Relaxed structures from a DFT study of interstitial Cu near the interface of SiO2 on Si(001) (model 2)

They can include metastable forms and reference structures, such as a clean host or a free molecule. Learned potentials proposed many of the starting structures, and made any amorphous part.

A periodic cell (CuH6O84Si167, charge +1), relaxed in r2SCAN:
258
Lattice="12.1738 0 0 0 12.1738 0 0.0833 -0.0539 29.9199" pbc="T T T"
H 12.123 8.184 0.056
Si 9.067 6.954 0.211
Si 7.028 10.751 0.537
Si 4.105 5.249 0.665
O 7.85 7.938 0.662
Si 0.933 0.41 0.814
O 8.602 5.58 0.93
H 3.523 1.234 1.117
Si 10.06 3.012 1.091
O 3.858 6.799 1.056
Si 11.163 7.759 1.091
O 2.042 11.424 1.141
Si 4.908 1.761 1.216
Si 0.023 4.099 1.217
Si 10.908 11.646 1.258
Si 7.313 8.846 1.938
O 2.982 9.101 1.885
Si 6.145 0.055 2.209
Si 8.732 4.593 2.231
Si 1.132 2.337 2.295
Si 4.734 3.76 2.367
Si 3.536 7.651 2.412
Si 9.919 1.152 2.481
Si 12.052 6.07 2.462
Si 10.991 9.658 2.464
Si 2.51 10.566 2.452
Si 6.735 4.274 3.531
Si 5.584 8.001 3.503
Si 7.926 0.662 3.633
Si 9.029 9.19 3.619
Si 4.351 11.498 3.612
Si 2.954 3.006 3.677
Si 1.793 6.676 3.703
Si 10.271 5.46 3.82
Si 0.633 10.224 3.827
Si 11.645 1.814 3.873
Si 6.126 6.126 4.893
Si 3.674 1.164 4.972
Si 7.305 2.479 4.987
Si 2.389 4.838 5.049
Si 9.635 7.351 5.042
Si 4.935 9.714 5.013
Si 8.488 10.994 5.015
Si 0.045 12.107 5.127
Si 10.969 3.656 5.156
Si 1.218 8.431 5.166
Si 5.484 1.83 6.346
Si 4.288 5.479 6.306
Si 1.891 0.563 6.415
Si 9.109 3.033 6.422
Si 7.852 6.703 6.401
Si 11.497 7.888 6.431
Si 3.099 9.094 6.401
Si 6.7 10.359 6.402
Si 10.331 11.54 6.401
Si 0.614 4.27 6.484
Si 6.093 0.012 7.735
Si 4.878 3.658 7.713
Si 3.677 7.271 7.743
Si 9.734 1.193 7.76
Si 1.247 2.398 7.769
Si 8.497 4.872 7.761
Si 12.139 6.089 7.815
Si 7.275 8.53 7.765
Si 10.933 9.728 7.779
Si 2.48 10.92 7.772
Si 7.917 0.583 9.11
Si 11.581 1.776 9.115
Si 3.064 3.036 9.114
Si 6.685 4.248 9.121
Si 1.83 6.713 9.118
Si 5.461 7.917 9.13
Si 9.104 9.118 9.122
Si 0.618 10.332 9.112
Si 4.29 11.573 9.117
Si 10.315 5.46 9.151
Si 3.665 1.202 10.492
Si 7.283 2.389 10.465
Si 10.94 3.597 10.46
Si 2.44 4.872 10.453
Si 6.097 6.097 10.472
Si 9.722 7.315 10.487
Si 1.224 8.534 10.503
Si 4.868 9.761 10.487
Si 8.522 10.943 10.489
Si 12.192 12.133 10.51
Si 9.114 2.957 11.811
Si 0.598 4.245 11.783
Si 4.272 5.481 11.812
Si 7.907 6.729 11.849
Si 11.542 7.937 11.849
Si 6.691 10.37 11.843
Si 1.857 0.56 11.876
Si 5.479 1.791 11.869
Si 3.042 9.19 11.861
Si 10.36 11.498 11.867
Si 1.248 2.439 13.136
Si 8.493 4.821 13.088
Si 12.126 6.067 13.122
Si 3.697 7.341 13.128
Si 9.7 1.128 13.206
Si 4.897 3.658 13.178
Si 7.343 8.599 13.215
Si 10.979 9.717 13.321
Si 6.027 12.127 13.269
Si 2.428 10.94 13.354
Si 11.598 1.767 14.435
Si 1.808 6.747 14.357
Si 3.074 3.035 14.505
Si 6.736 4.272 14.529
Si 10.267 5.431 14.454
Si 5.516 7.958 14.515
Si 7.866 0.513 14.605
Si 9.128 9.172 14.694
Si 0.593 10.338 14.772
Si 4.262 11.498 14.757
Si 10.972 3.589 15.749
Si 2.579 5.013 15.673
Si 6.354 6.202 15.821
Si 7.367 2.441 15.856
Si 9.39 7.119 15.851
Si 12.146 0.137 16.027
Si 3.653 1.279 15.968
Si 1.188 8.338 15.973
Si 4.861 9.566 16.121
Si 8.475 10.975 16.164
O 7.875 6.643 16.448
Si 0.657 4.454 16.89
Si 9.339 2.551 17.147
Si 4.238 6.029 17.055
Si 11.475 7.331 17.092
Si 5.543 1.968 17.215
Si 10.099 0.242 17.268
Si 3.228 8.22 17.311
Si 1.789 0.896 17.361
O 12.02 5.803 17.625
Si 6.751 9.93 17.552
O 5.296 3.301 18.116
O 6.012 0.811 18.244
Cu 10.544 4.755 18.213
H 2.156 11.942 18.252
Si 1.453 2.992 18.508
O 11.348 8.087 18.517
O 9.207 3.475 18.654
Si 4.259 4.387 18.721
O 3.004 8.532 18.91
Si 6.014 11.575 19.022
O 2.865 3.61 19.058
O 9.879 10.147 19.189
O 8.857 7.799 19.397
Si 7.299 8.36 19.351
Si 10.476 11.635 19.43
O 6.267 7.096 19.51
Si 10.246 8.63 19.553
O 4.526 11.331 19.62
O 0.391 2.998 19.747
O 12.048 11.646 19.868
O 4.872 4.921 20.117
Si 8.896 3.218 20.282
O 7.052 11.687 20.27
O 7.898 1.97 20.366
Si 2.94 8.323 20.52
H 7.115 9.177 20.571
O 9.634 0.062 20.68
Si 5.379 6.351 20.67
O 2.329 0.007 20.781
O 1.44 7.895 20.943
Si 8.1 0.484 21.006
O 10.298 2.871 20.984
O 8.236 4.505 20.989
O 4.074 7.258 21
O 10.977 8.644 20.978
Si 3.658 11.257 20.98
Si 11.896 2.754 21.199
O 3.241 9.725 21.244
Si 0.76 12.079 21.172
O 0.193 1.312 21.726
Si 12.2 7.894 21.735
O 11.714 6.354 21.798
O 6.307 5.991 21.954
O 4.559 11.736 22.22
O 0.134 3.845 22.291
Si 7.335 4.79 22.337
O 0.659 10.971 22.311
H 7.897 0.471 22.454
O 6.61 3.395 22.749
Si 12.018 5.28 22.959
O 0.118 8.618 23.186
O 8.255 5.229 23.593
Si 12.225 10.195 23.578
O 1.161 5.79 23.714
Si 4.596 0.011 23.771
O 4.963 1.578 23.754
O 10.714 10.739 23.79
O 10.819 5.288 24.017
Si 6.119 2.632 24.104
O 3.137 11.908 24.412
Si 9.431 4.782 24.628
O 5.711 11.396 24.614
O 9.544 3.167 24.72
O 7.334 1.835 24.834
O 8.206 10.647 24.758
O 6.327 8.88 24.947
O 0.968 10.478 24.884
O 3.248 5.216 25.003
O 5.619 6.354 24.955
Si 9.727 11.091 25.028
O 5.506 3.75 25.08
O 9.675 0.534 25.23
Si 1.665 5.403 25.19
Si 6.729 10.393 25.345
Si 8.839 1.907 25.446
Si 4.752 5.101 25.501
Si 2.393 10.973 25.497
O 0.982 3.976 25.596
Si 6.057 7.604 25.883
O 3.325 9.708 25.88
O 9.213 5.452 26.084
O 1.291 6.62 26.194
O 10.303 10.17 26.222
O 2.923 2.464 26.548
O 7.394 7.25 26.719
O 0.459 1.556 26.808
Si 1.385 2.911 26.761
O 4.866 7.907 26.932
O 2.157 11.755 26.887
O 8.775 2.233 27.023
O 6.675 10.543 26.974
O 4.732 5.161 27.116
H 3.629 2.645 27.179
Si 8.284 6.027 27.281
Si 3.739 8.997 27.286
O 12.023 8.502 27.49
Si 1.098 7.432 27.587
Si 11.13 9.872 27.569
Si 0.904 0.232 27.668
O 7.307 4.817 27.762
O 12.005 11.211 27.84
O 2.432 8.298 27.927
O 5.436 2.919 28.077
O 1.143 3.697 28.136
Si 5.773 4.512 28.154
O 5.506 0.297 28.26
O 4.423 10.056 28.317
Si 5.837 10.871 28.354
O 9.284 0.15 28.491
Si 8.878 1.719 28.537
O 9.159 6.593 28.524
O 0.923 6.281 28.73
O 10.008 9.785 28.761
Si 5.864 1.675 29.04
O 1.269 0.746 29.164
O 7.458 1.819 29.298
Si 1.312 4.788 29.294
O 9.88 2.647 29.401
O 5.492 5.129 29.612
Si 9.393 11.092 29.581
O 2.883 4.717 29.748

A periodic cell (CuH6O84Si167, net moment 1 μB), relaxed in r2SCAN:
258
Lattice="12.1738 0 0 0 12.1738 0 0.0833 -0.0539 29.9199" pbc="T T T"
H 12.125 8.177 0.058
Si 9.072 6.948 0.212
Si 7.03 10.746 0.542
Si 4.11 5.246 0.671
O 7.854 7.932 0.665
Si 0.939 0.405 0.819
O 8.607 5.573 0.93
H 3.53 1.231 1.118
Si 10.064 3.006 1.093
O 3.866 6.797 1.061
Si 11.168 7.753 1.095
O 2.048 11.419 1.145
Si 4.915 1.759 1.222
Si 0.027 4.095 1.221
Si 10.913 11.641 1.26
Si 7.319 8.841 1.943
O 2.988 9.097 1.889
Si 6.149 0.051 2.215
Si 8.737 4.588 2.234
Si 1.137 2.332 2.299
Si 4.74 3.757 2.373
Si 3.543 7.647 2.419
Si 9.924 1.147 2.483
Si 12.058 6.065 2.467
Si 10.997 9.653 2.468
Si 2.516 10.562 2.458
Si 6.742 4.271 3.538
Si 5.591 7.998 3.51
Si 7.932 0.659 3.637
Si 9.034 9.185 3.623
Si 4.355 11.494 3.619
Si 2.96 3.003 3.683
Si 1.799 6.673 3.709
Si 10.276 5.455 3.824
Si 0.639 10.22 3.832
Si 11.65 1.809 3.877
Si 6.133 6.124 4.901
Si 3.681 1.162 4.98
Si 7.312 2.475 4.993
Si 9.641 7.347 5.048
Si 4.941 9.712 5.021
Si 8.493 10.991 5.02
Si 2.394 4.835 5.056
Si 0.051 12.103 5.133
Si 10.975 3.651 5.161
Si 1.224 8.427 5.173
Si 4.294 5.476 6.313
Si 1.898 0.56 6.422
Si 5.492 1.826 6.354
Si 9.115 3.03 6.43
Si 7.859 6.701 6.41
Si 11.503 7.884 6.437
Si 3.106 9.09 6.409
Si 6.707 10.357 6.41
Si 10.336 11.537 6.406
Si 0.619 4.266 6.491
Si 6.1 0.01 7.745
Si 4.888 3.656 7.72
Si 9.741 1.189 7.768
Si 1.251 2.393 7.777
Si 8.504 4.87 7.77
Si 12.144 6.085 7.823
Si 3.682 7.268 7.752
Si 7.282 8.529 7.774
Si 10.936 9.726 7.784
Si 2.487 10.918 7.779
Si 7.925 0.579 9.121
Si 11.585 1.772 9.128
Si 3.073 3.034 9.115
Si 6.693 4.246 9.131
Si 1.834 6.711 9.127
Si 5.468 7.913 9.139
Si 9.11 9.117 9.133
Si 0.62 10.333 9.114
Si 4.297 11.568 9.128
Si 10.321 5.458 9.162
Si 3.67 1.202 10.497
Si 7.295 2.387 10.474
Si 10.946 3.596 10.472
Si 2.447 4.867 10.457
Si 6.107 6.095 10.483
Si 9.727 7.314 10.499
Si 1.22 8.538 10.504
Si 4.876 9.753 10.498
Si 8.53 10.942 10.504
Si 12.193 12.126 10.522
Si 9.121 2.962 11.828
Si 0.607 4.248 11.79
Si 4.277 5.479 11.816
Si 1.859 0.567 11.88
Si 5.489 1.785 11.871
Si 7.916 6.723 11.867
Si 11.545 7.942 11.858
Si 3.037 9.192 11.858
Si 6.704 10.352 11.858
Si 10.365 11.492 11.892
Si 1.249 2.442 13.146
Si 8.51 4.822 13.115
Si 12.123 6.07 13.121
Si 3.674 7.338 13.122
Si 9.714 1.135 13.221
Si 4.91 3.653 13.176
Si 7.359 8.586 13.246
Si 2.432 10.947 13.35
Si 6.036 12.117 13.268
Si 10.969 9.705 13.351
Si 1.8 6.743 14.371
Si 11.6 1.794 14.466
Si 3.087 3.036 14.498
Si 6.735 4.275 14.538
Si 10.275 5.457 14.482
Si 5.49 7.959 14.493
Si 7.875 0.501 14.601
Si 9.143 9.12 14.758
Si 0.604 10.345 14.766
Si 4.269 11.496 14.757
Si 2.542 4.981 15.676
Si 7.381 2.428 15.844
Si 10.981 3.625 15.799
Si 6.277 6.207 15.809
Si 12.153 0.139 16.026
Si 3.662 1.28 15.961
Si 9.386 7.058 15.959
Si 1.202 8.364 15.969
Si 4.872 9.564 16.119
Si 8.487 10.969 16.166
O 7.744 6.733 16.463
Si 0.639 4.501 16.96
Si 4.192 6.028 17.033
Si 11.531 7.308 17.094
Si 5.555 1.98 17.201
Si 9.332 2.542 17.165
Cu 9.604 5.077 17.236
Si 10.106 0.239 17.265
Si 3.226 8.231 17.29
Si 1.795 0.907 17.35
Si 6.755 9.949 17.55
O 12.21 5.896 17.631
O 5.325 3.335 18.076
H 2.165 11.953 18.243
O 6.006 0.842 18.262
Si 1.469 2.996 18.511
O 11.349 8.146 18.476
O 9.138 3.437 18.625
Si 4.27 4.396 18.699
O 3.007 8.537 18.897
O 2.903 3.584 19.047
Si 6.016 11.596 19.021
O 9.86 10.16 19.222
Si 7.304 8.376 19.34
O 8.856 7.809 19.392
Si 10.474 11.642 19.433
O 6.273 7.11 19.5
Si 10.251 8.634 19.53
O 4.526 11.352 19.624
O 0.477 2.926 19.796
O 12.047 11.649 19.876
O 4.886 4.928 20.098
Si 8.903 3.228 20.243
O 7.054 11.703 20.271
O 7.894 1.99 20.434
Si 2.945 8.325 20.502
H 7.115 9.186 20.566
O 9.639 0.085 20.682
Si 5.388 6.359 20.652
O 2.323 0.02 20.8
O 10.314 2.888 20.938
O 1.452 7.888 20.943
Si 8.104 0.492 21.018
O 8.248 4.513 20.977
O 4.082 7.265 20.991
O 10.985 8.628 20.96
Si 3.651 11.264 20.975
Si 11.898 2.738 21.201
O 3.237 9.73 21.23
Si 0.75 12.083 21.182
Si 12.204 7.883 21.717
O 0.154 1.291 21.77
O 11.723 6.344 21.798
O 6.311 5.995 21.943
O 4.553 11.726 22.225
O 0.122 3.825 22.309
Si 7.343 4.792 22.314
O 0.666 10.959 22.311
H 7.904 0.429 22.467
O 6.606 3.406 22.747
Si 12.018 5.269 22.954
O 0.114 8.604 23.177
O 8.256 5.226 23.585
Si 12.227 10.179 23.569
O 1.163 5.774 23.716
Si 4.597 0.009 23.769
O 4.968 1.576 23.754
O 10.717 10.727 23.792
O 10.823 5.294 24.024
Si 6.123 2.635 24.095
O 3.14 11.91 24.421
Si 9.432 4.784 24.618
O 5.71 11.396 24.62
O 9.55 3.169 24.721
O 7.337 1.84 24.831
O 8.207 10.641 24.764
O 0.971 10.463 24.88
O 3.249 5.213 25.012
O 5.62 6.351 24.96
O 6.326 8.878 24.954
Si 9.73 11.087 25.024
O 5.505 3.744 25.083
O 9.676 0.531 25.225
Si 1.664 5.396 25.19
Si 6.729 10.392 25.346
Si 8.842 1.907 25.44
Si 4.755 5.095 25.502
Si 2.391 10.965 25.492
O 0.987 3.97 25.608
Si 6.057 7.601 25.887
O 3.328 9.703 25.878
O 9.208 5.451 26.079
O 1.29 6.616 26.194
O 10.303 10.172 26.226
O 2.926 2.45 26.559
O 7.391 7.247 26.727
O 0.462 1.55 26.816
Si 1.389 2.904 26.769
O 4.865 7.903 26.937
O 2.153 11.742 26.886
O 8.78 2.226 27.02
O 6.675 10.541 26.977
O 4.736 5.156 27.119
H 3.635 2.642 27.183
Si 8.285 6.022 27.28
Si 3.739 8.995 27.286
O 12.022 8.497 27.492
Si 1.098 7.427 27.586
Si 11.129 9.868 27.571
Si 0.906 0.224 27.672
O 7.311 4.811 27.765
O 12.005 11.205 27.848
O 2.43 8.296 27.927
O 5.437 2.915 28.082
O 1.15 3.687 28.146
Si 5.776 4.507 28.157
O 5.508 0.293 28.266
O 4.422 10.054 28.318
Si 5.838 10.866 28.357
O 9.287 0.146 28.495
Si 8.883 1.716 28.535
O 9.161 6.588 28.524
O 0.926 6.275 28.73
O 10.007 9.78 28.763
Si 5.868 1.672 29.045
O 1.277 0.736 29.167
O 7.463 1.818 29.296
Si 1.316 4.784 29.3
O 9.884 2.643 29.4
O 5.496 5.125 29.615
Si 9.396 11.089 29.585
O 2.887 4.718 29.752

A periodic cell (CuH6O84Si167, charge +1), relaxed in r2SCAN:
258
Lattice="12.1738 0 0 0 12.1738 0 0.0833 -0.0539 29.9199" pbc="T T T"
H 12.134 8.19 0.06
Si 9.075 6.96 0.209
Si 7.031 10.756 0.538
Si 4.113 5.255 0.669
O 7.858 7.944 0.663
Si 0.94 0.413 0.815
O 8.609 5.587 0.933
H 3.53 1.236 1.127
Si 10.067 3.015 1.087
O 3.868 6.805 1.06
Si 11.172 7.763 1.09
O 2.05 11.429 1.144
Si 4.916 1.767 1.22
Si 0.03 4.102 1.216
Si 10.914 11.649 1.256
Si 7.32 8.852 1.937
O 2.991 9.106 1.89
Si 6.153 0.06 2.211
Si 8.739 4.596 2.229
Si 1.138 2.34 2.296
Si 4.741 3.765 2.371
Si 3.545 7.655 2.414
Si 9.927 1.156 2.479
Si 12.059 6.073 2.461
Si 10.999 9.661 2.464
Si 2.518 10.571 2.454
Si 6.744 4.277 3.532
Si 5.594 8.005 3.505
Si 7.936 0.666 3.632
Si 9.037 9.193 3.618
Si 4.36 11.502 3.613
Si 2.961 3.009 3.678
Si 1.8 6.679 3.702
Si 10.279 5.462 3.819
Si 0.641 10.227 3.827
Si 11.652 1.816 3.872
Si 6.135 6.13 4.893
Si 3.683 1.168 4.973
Si 7.315 2.482 4.986
Si 2.396 4.842 5.049
Si 9.644 7.354 5.04
Si 4.945 9.718 5.014
Si 8.497 10.997 5.014
Si 0.053 12.11 5.127
Si 10.978 3.659 5.155
Si 1.227 8.433 5.165
Si 5.495 1.832 6.345
Si 4.297 5.482 6.303
Si 1.899 0.567 6.414
Si 9.118 3.037 6.422
Si 7.862 6.707 6.401
Si 11.505 7.891 6.429
Si 3.109 9.095 6.399
Si 6.711 10.363 6.402
Si 10.34 11.54 6.401
Si 0.622 4.274 6.484
Si 6.104 0.015 7.736
Si 4.892 3.661 7.709
Si 3.687 7.273 7.742
Si 9.745 1.195 7.757
Si 1.255 2.401 7.767
Si 8.507 4.876 7.76
Si 12.146 6.093 7.814
Si 7.286 8.533 7.766
Si 10.942 9.729 7.781
Si 2.488 10.921 7.767
Si 7.93 0.585 9.109
Si 11.589 1.778 9.114
Si 3.079 3.036 9.104
Si 6.696 4.251 9.121
Si 1.838 6.719 9.115
Si 5.472 7.917 9.129
Si 9.113 9.121 9.127
Si 0.628 10.337 9.109
Si 4.298 11.568 9.111
Si 10.323 5.464 9.153
Si 2.455 4.874 10.439
Si 3.671 1.198 10.479
Si 7.297 2.393 10.463
Si 10.947 3.6 10.458
Si 6.108 6.098 10.475
Si 9.731 7.316 10.495
Si 1.237 8.542 10.501
Si 4.875 9.756 10.485
Si 8.532 10.948 10.492
Si 0.029 12.136 10.509
Si 9.123 2.963 11.817
Si 0.622 4.229 11.765
Si 4.277 5.49 11.809
Si 11.553 7.952 11.845
Si 6.698 10.367 11.837
Si 1.871 0.56 11.871
Si 5.491 1.77 11.85
Si 7.907 6.753 11.861
Si 3.053 9.188 11.866
Si 10.371 11.504 11.87
Si 1.262 2.434 13.138
Si 4.865 3.628 13.134
Si 8.504 4.838 13.089
Si 12.2 6.076 13.076
Si 3.704 7.34 13.142
Si 9.716 1.138 13.212
Si 7.351 8.614 13.231
Si 10.989 9.726 13.328
Si 6.028 12.116 13.263
Si 2.44 10.945 13.351
Si 11.615 1.773 14.444
Si 10.354 5.507 14.422
Si 1.827 6.747 14.389
Si 3.078 3.039 14.52
Si 6.654 4.269 14.516
Si 5.519 7.977 14.525
Si 7.878 0.484 14.584
Si 9.138 9.179 14.706
Si 0.61 10.347 14.767
Si 4.268 11.502 14.764
Cu 8.825 4.082 15.491
Si 2.562 4.995 15.707
Si 11.082 3.578 15.806
Si 6.334 6.211 15.823
Si 7.328 2.353 15.873
Si 9.428 7.139 15.871
Si 12.16 0.135 16.027
Si 3.653 1.28 15.978
Si 1.172 8.357 15.976
Si 4.858 9.578 16.136
Si 8.479 10.974 16.172
O 7.903 6.577 16.397
Si 0.652 4.528 17.01
Si 4.224 6.044 17.065
Si 11.501 7.316 17.138
Si 9.375 2.556 17.25
Si 10.109 0.239 17.253
Si 5.515 1.983 17.257
Si 3.212 8.236 17.317
Si 1.786 0.916 17.368
O 12.126 5.882 17.636
Si 6.745 9.957 17.565
O 5.313 3.35 18.104
O 5.989 0.85 18.302
H 2.159 11.961 18.257
O 11.341 8.148 18.512
Si 1.457 3.001 18.552
O 9.139 3.34 18.684
Si 4.263 4.411 18.738
O 2.998 8.544 18.916
O 2.893 3.598 19.071
Si 6.012 11.596 19.054
O 9.871 10.177 19.214
O 8.846 7.835 19.402
Si 7.292 8.383 19.367
Si 10.476 11.662 19.441
O 6.257 7.122 19.508
Si 10.241 8.654 19.562
O 4.522 11.338 19.638
O 0.452 2.913 19.814
O 12.05 11.684 19.871
O 4.877 4.942 20.131
Si 8.894 3.206 20.294
O 7.062 11.693 20.286
O 7.871 1.985 20.545
Si 2.933 8.336 20.529
H 7.093 9.199 20.585
O 9.638 0.097 20.683
Si 5.384 6.375 20.68
O 2.322 0.028 20.805
O 10.304 2.885 21.005
O 8.238 4.513 20.989
O 4.074 7.277 21.007
O 1.435 7.904 20.95
O 10.969 8.646 20.988
Si 3.647 11.272 20.997
Si 8.103 0.472 21.067
Si 11.89 2.74 21.24
Si 0.749 12.092 21.194
O 3.23 9.74 21.252
Si 12.193 7.893 21.74
O 0.16 1.292 21.799
O 11.719 6.353 21.806
O 6.323 6.022 21.956
O 4.558 11.744 22.231
O 0.145 3.839 22.319
Si 7.345 4.806 22.331
O 0.657 10.946 22.298
H 7.92 0.338 22.512
O 6.584 3.436 22.765
Si 12.025 5.281 22.965
O 0.109 8.61 23.197
O 8.264 5.239 23.594
Si 12.223 10.19 23.577
O 1.169 5.795 23.72
Si 4.599 0.024 23.78
O 4.965 1.591 23.764
O 10.715 10.744 23.791
O 10.83 5.3 24.032
Si 6.118 2.651 24.11
O 3.14 11.918 24.421
Si 9.439 4.792 24.627
O 5.713 11.407 24.624
O 9.555 3.177 24.726
O 7.34 1.85 24.825
O 8.209 10.649 24.766
O 0.97 10.482 24.88
O 3.252 5.218 25.017
O 5.622 6.358 24.965
O 6.327 8.887 24.952
Si 9.73 11.098 25.028
O 5.508 3.749 25.113
O 9.676 0.541 25.231
Si 1.669 5.408 25.194
Si 6.731 10.399 25.348
Si 8.842 1.916 25.442
Si 4.756 5.106 25.515
Si 2.392 10.977 25.496
O 0.987 3.981 25.604
Si 6.059 7.61 25.888
O 3.325 9.712 25.881
O 9.216 5.458 26.086
O 1.295 6.625 26.2
O 10.309 10.179 26.225
O 2.925 2.456 26.553
O 7.396 7.258 26.726
O 0.46 1.56 26.815
Si 1.389 2.913 26.764
O 4.869 7.916 26.938
O 2.154 11.754 26.889
O 8.771 2.236 27.022
O 6.677 10.548 26.979
O 4.736 5.175 27.131
H 3.635 2.654 27.173
Si 8.289 6.034 27.281
Si 3.74 9.004 27.288
O 12.026 8.507 27.496
Si 1.102 7.438 27.59
Si 11.133 9.877 27.571
Si 0.905 0.236 27.671
O 7.314 4.825 27.769
O 2.434 8.305 27.933
O 12.005 11.216 27.852
O 5.44 2.928 28.084
O 1.154 3.699 28.141
Si 5.78 4.52 28.161
O 5.51 0.304 28.265
O 4.422 10.065 28.32
Si 5.836 10.877 28.355
O 9.286 0.155 28.494
Si 8.88 1.724 28.535
O 9.166 6.6 28.525
O 0.928 6.286 28.736
O 10.009 9.788 28.763
Si 5.87 1.683 29.042
O 1.276 0.749 29.167
O 7.464 1.826 29.303
Si 1.32 4.793 29.295
O 9.886 2.65 29.399
O 5.503 5.131 29.623
Si 9.396 11.097 29.581
O 2.889 4.723 29.755
